Simulation summary

When rhombohedral thallous iodate (space group R3m, rhombohedral) is calculated with r2SCAN meta-GGA, the number of electrons in occupied 2p states per O atom is 4.9 and the centroid of the occupied O 2p PDOS (E_VBM = 0) is -2.35 eV.